Computed values

- C vacancy near the SiO₂ interface on both polar faces of 4H-SiC (model 3), SiO₂/4H-SiC(0001̄) (C face) interface 2, site in the 4H-SiC 5.8 Å from the interface, 4 Si neighbours: HSE06 (remark: one site in one model; this method missed its lab check) effective correlation energy U_eff at charge state +1 0.10 eV, effective correlation energy U_eff at charge state 0 1.25 eV, effective correlation energy U_eff at charge state -1 -0.08 eV
- O-vacancy defect near the interface between GeO₂ and Ge(111), 2-coordinated site (all Ge) in amorphous GeO₂, 0.6 Å away from interface 1: HISS (remark: one site in one model; the same calculation in HSE06 missed its lab check) effective correlation energy U_eff at charge state 0 2.57 eV, effective correlation energy U_eff at charge state -1 0.06 eV
- B_Si point defect near the interface of SiO₂ on Si₃N₄, z = 0.8 Å into a-SiO₂ (z = 0 at interface 2), bonding neighbors: 1 N, 3 O: TASK (remark: one site in one model; the same calculation in HSE06 missed its lab check) effective correlation energy U_eff at charge state 0 1.22 eV
- interstitial O atom in the vicinity of the a-ZrO₂/a-Al₂O₃ interface, interface 1, 5.3 Å into a-ZrO₂, charge +2: bonded to 1 O + 2 Zr, charge -2: bonded to 3 Zr: TASK (remark: one site in one model; not converged with the cell's size; its depth differs with its charge; the same calculation in HSE06 missed its lab check) effective correlation energy U_eff at charge state 0 0.58 eV, effective correlation energy U_eff at charge state -1 -1.17 eV
- V_Ge near the interface of SiO₂ on a strain-relaxed Si₀.₂₅Ge₀.₇₅(001) substrate, at a depth of 4.7 Å in the Si₀.₂₅Ge₀.₇₅ from interface 2, with 3 Ge + 1 Si as nearest neighbors: TASK (remark: one site in one model; a nearby site is lower; a lower state of another sort isn't counted; includes a wider rearrangement of the stack; the carrier is trapped on other atoms nearby; not converged with the cell's size; the same calculation in HSE06 missed its lab check) effective correlation energy U_eff at charge state 0 0.52 eV
- an In vacancy near the interface of HfO2 on In-terminated InAs(001), 1.0 Å into the InAs from interface 2, the lower cation-terminated (001) face of InAs against HfO2, at a site bonded to 2 As + 2 O: r²SCAN (remark: one site in one model; the defect moves or rebonds away from this site; the same calculation in HSE06 missed its lab check) effective correlation energy U_eff at charge state +2 -0.48 eV, effective correlation energy U_eff at charge state +1 0.91 eV, effective correlation energy U_eff at charge state 0 -0.30 eV
- near-interface Ga vacancy, SiO₂ on the polar faces of GaN, GaN side of interface 1, the Ga-face (0001) of GaN facing SiO₂, 6.0 Å in, 4 N neighbours: HISS (remark: one site in one model; the defect moves or rebonds away from this site; the same calculation in HSE06 missed its lab check) effective correlation energy U_eff at charge state +1 -0.47 eV, effective correlation energy U_eff at charge state 0 0.69 eV
- a-In-Ga-Zn-O (In:Ga:Zn = 3:1:1) containing an O_i defect, at a site where it rests at charge 0 as a peroxide ion, with O bonded to Zn at 2.00 Å, In at 2.19 Å, In at 2.21 Å, and O bonded to In at 2.33 Å, In at 2.42 Å, Zn at 2.50 Å, In at 2.55 Å: HISS (remark: a learned potential made the glass; not checked against measurements, and a related check on crystals missed; a single hole may be bound too weakly; one site in one model; includes a lasting rearrangement of the glass) effective correlation energy U -0.13 eV
- Al vacancy near the heterointerface of Al₀.₅Ga₀.₅N grown pseudomorphically on GaN(0001), 6.0 Å into the Al₀.₅Ga₀.₅N from interface 2, the N-face (0001̄) of GaN against Al₀.₅Ga₀.₅N, site bonded to 4 N: HSE06 (remark: one site in one model; the defect moves or rebonds away from this site; not converged with the cell's size; a broken-symmetry spin state; this method missed its lab check) effective correlation energy U_eff at charge state +2 -0.26 eV
- Ga_As centre near the interface of Al₂O₃-capped In₀.₅Ga₀.₅As(110), interface 1, upper (110) surface of In₀.₅Ga₀.₅As adjoining Al₂O₃: site 3.1 Å within In₀.₅Ga₀.₅As, bonded to 2 Ga + 2 In: HSE06 (remark: one site in one model; this method missed its lab check) effective correlation energy U_eff at charge state +1 -0.16 eV, effective correlation energy U_eff at charge state 0 0.99 eV, effective correlation energy U_eff at charge state -1 -0.15 eV
- Al vacancy near the heterointerface of Al₀.₂₅Ga₀.₇₅N grown pseudomorphically on GaN(0001), 4.2 Å into Al₀.₂₅Ga₀.₇₅N from interface 1, Ga-face (0001) GaN against Al₀.₂₅Ga₀.₇₅N, site bonded to 4 N: HISS (remark: one site in one model; a broken-symmetry spin state; the same calculation in HSE06 missed its lab check) effective correlation energy U_eff at charge state 0 0.23 eV
- interstitial hydrogen near the HfO₂/Ge(001) heterointerface, interface 2, lower Ge (001) face/HfO₂, 5.3 Å on the Ge side, 2 Ge coordination for charge +1, 1 Ge coordination for charge -1: TASK (remark: one site in one model; its depth differs with its charge; the same calculation in HSE06 missed its lab check) effective correlation energy U_eff at charge state 0 -0.46 eV
- single O vacancy in the near-interface region of an amorphous SiO₂/(2̄01)-oriented β-Ga₂O₃ structure, z = 0.4 Å into a-SiO₂ (z = 0 at interface 2), bonding neighbors: 2 Ga, 1 Si: HISS (remark: one site in one model; the same calculation in HSE06 missed its lab check) effective correlation energy U_eff at charge state +1 0.29 eV
- a Si vacancy near the interface of SiO2 on relaxed Si0.75Ge0.25(001), 7.9 Å into the Si0.75Ge0.25 from interface 1, at a site bonded to 1 Ge + 3 Si: HISS (remark: one site in one model; the same calculation in HSE06 missed its lab check) effective correlation energy U_eff at charge state +1 0.48 eV
- oxygen vacancy (V_O) close to the interface of SnO(001) with amorphous Al₂O₃, 3-coordinated site (all Al) in amorphous Al₂O₃, 1.5 Å away from interface 2: TASK (remark: one site in one model; a lower structure may be missing; the same calculation in HSE06 missed its lab check) effective correlation energy U_eff at charge state +1 0.10 eV
- interstitial H near the interface of HfSiO4 on Si(001), 0.2 Å into the amorphous HfSiO4 from interface 1, the upper (001) face of Si against HfSiO4, bonded to 1 Hf + 1 Si at charge +1, bonded to 1 Si at charge -1: HSE06 (remark: one site in one model; includes a wider rearrangement of the stack; its rebonding leaves an atom further out short of a bond; not converged with the cell's size; this method missed its lab check) effective correlation energy U_eff at charge state 0 -1.65 eV
- oxygen interstitial (O_i) in amorphous InGaZnO₄, at a site where it rests at charge 0 as a peroxide ion, with O bonded to Ga at 1.87 Å, Zn at 2.24 Å, and O bonded to Zn at 2.02 Å, Zn at 2.17 Å, In at 2.31 Å: r²SCAN (remark: a learned potential made the glass; not checked against measurements, and a related check on crystals missed; a single hole may be bound too weakly; one site in one model; includes a lasting rearrangement of the glass) effective correlation energy U -0.12 eV
- O vacancy near the interface of orthorhombic HfO₂(100) on amorphous SiO₂, 2-coordinated site (all Si) in amorphous SiO₂, 2.1 Å away from interface 2: TASK (remark: one site in one model; not converged with the cell's size; the same calculation in HSE06 missed its lab check) effective correlation energy U_eff at charge state +1 -1.96 eV
- Ga substituting for Hf near the a-HfO₂/a-InGaZnO₄ interface, 6-coordinated site (all O) in amorphous HfO₂, 2.0 Å away from interface 2: HISS (remark: one site in one model; involves a charge at which the stack's own anions bond to each other; not converged with the cell's size; the same calculation in HSE06 missed its lab check) effective correlation energy U_eff at charge state 0 -1.41 eV
- H interstitial defect in the vicinity of the monoclinic ZrO₂(001)/a-SiO₂ interface, 6.8 Å deep in the amorphous SiO₂ measured from interface #2, number of bonds: 1 to O for charge +1 e, 1 to Si for charge -1 e: r²SCAN (remark: one site in one model; its depth differs with its charge; the same calculation in HSE06 missed its lab check) effective correlation energy U_eff at charge state 0 -1.12 eV
- interstitial In atom in the vicinity of the a-Al₂O₃/a-InGa₃Zn₂O₈ interface, 4.9 Å inside a-Al₂O₃ from interface 2, O coordination number 5 (q = +3) and 2 (q = +1): HISS (remark: one site in one model; includes a wider rearrangement of the stack; the defect moves or rebonds away from this site; the same calculation in HSE06 missed its lab check) effective correlation energy U_eff at charge state +2 -0.25 eV
- Zn on Si's site near the interface of pseudomorphic Si0.75Ge0.25 on Si(001), 2.0 Å deep on the Si side of interface 1, 4 Si bonds at the site: TASK (remark: one site in one model; a charge may be bound only by the small cell; the same calculation in HSE06 missed its lab check) effective correlation energy U_eff at charge state 0 0.22 eV
- an N vacancy near the interface of Si3N4 on the polar faces of Al0.25Ga0.75N, 1.5 Å into the amorphous Si3N4 from interface 1, the metal face, (0001), of Al0.25Ga0.75N against Si3N4, at a site bonded to 1 Ga + 2 Si: r²SCAN (remark: one site in one model; the defect moves or rebonds away from this site; not converged with the cell's size; the same calculation in HSE06 missed its lab check) effective correlation energy U_eff at charge state 0 -0.46 eV
- Hf substituting for Si near the interface between HfO₂ and Si(001), 1.3 Å into the Si from interface 2, the lower (001) face of Si against HfO2, at a site bonded to 4 Si: r²SCAN (remark: one site in one model; includes a wider rearrangement of the stack) effective correlation energy U_eff at charge state -1 -0.02 eV